Calculated properties

α-cristobalite SiO2 (101) with silanol number α_OH = 4.9 nm⁻² (single silanols), C atom (in C5H5O3Ru; bonded to H, 2 C and Ru; one of 3 alike) of the adsorbed product of the step O-Ru(C5H5)* + O3 → O-Ru(C5H5O3)* (earlier: RuCp2 binds at O-H and loses Cp as CpH), adsorbed at an areal density of 0.61/nm² | r2SCAN ΔSCF on r2SCAN+rVV10 geometries (remark: not checked against measurements; the product may have lower forms) | core-level C 1s binding-energy shift (relative to C bonded to H, 2 C and Ru in gaseous RuCp2): 0.19 eV | initial-state part of the C 1s shift (relative to C bonded to H, 2 C and Ru in gaseous RuCp2): 0.84 eV | final-state (screening) part of the C 1s shift (relative to C bonded to H, 2 C and Ru in gaseous RuCp2): -0.65 eV
amorphous Al2O3 with 7.2 OH per nm², C atom (in C12H33N4Zr; bonded to 3 H and N; one of 4 alike) of reacted Zr(NEtMe)4 (turned into C12H33N4Zr (with H from the slab, on O)), coverage 0.45 per nm² | PBEsol ΔSCF on r2SCAN+rVV10 geometries (remark: not checked against measurements; one small patch, and a learned potential made the glass; the surface is metastable, as it has a lower form; other products may be lower) | core-level C 1s binding-energy shift (relative to C bonded to 3 H and N in gaseous Zr(NEtMe)4, a mean over 4 such atoms): 0.03 eV
amorphous HfO2 with 6.7 F atoms/nm², C atom (bonded to O and 2 C, and to O of the surface) of intact adsorbed hexafluoroacetylacetone (enol), adsorbed at an areal density of 0.84/nm² | PBEsol ΔSCF on r2SCAN+rVV10 geometries (remark: not checked against measurements; one small patch, and a learned potential made the glass; the surface is metastable, as it has a lower form; a bond of the surface opens) | core-level C 1s binding-energy shift (relative to C bonded to O and 2 C in gaseous Hhfac, 1.31, 1.36 and 1.52 Å from its heavy neighbours): -0.15 eV